MoF$_3$ [Pnma] was studied in HSE06, where its theoretical smallest direct band-gap energy E$_g$,dir equals 4.01 eV and its mass density equals 4.12 g cm⁻³. In the lab, MoF3 (R-3c) shows a density of 4.64 g/cm³.

CsMnVBr6 [P3m1] was studied in r2SCAN+U+rVV10, where its theoretical smallest direct band-gap energy E$_g$,dir equals 1.29 eV.

Cr$_3$CsSe$_3$S$_2$ [P2$_1$/m] was studied in GGA-PBE, where its theoretical smallest direct band-gap energy E$_g$,dir equals 0.85 eV.

NbNa$_3$O$_4$ [P$\bar{4}$3m] was studied in HSE06, where its theoretical smallest direct band-gap energy E$_g$,dir equals 5.69 eV.

MgCaRb$_3$SbO$_6$ [C2] was studied in HSE06, where its theoretical smallest direct band-gap energy E$_g$,dir equals 4.62 eV.

Within HSE06, Al$_2$CsF$_6$ [R$\bar{3}$m] is found to have a theoretical smallest direct band-gap energy E$_g$,dir of 5.10 eV.

NbRb₆Se₈Ta [No. 216] was studied in HSE06, where its theoretical smallest direct band-gap energy E$_g$,dir equals 3.44 eV and its mass density equals 1.99 g cm⁻³.

ordered Sr$_{0.5}$Ca$_{1.5}$Si [I$\bar{4}$2d] was studied in HSE06, where its theoretical smallest direct band-gap energy E$_g$,dir equals 0.93 eV.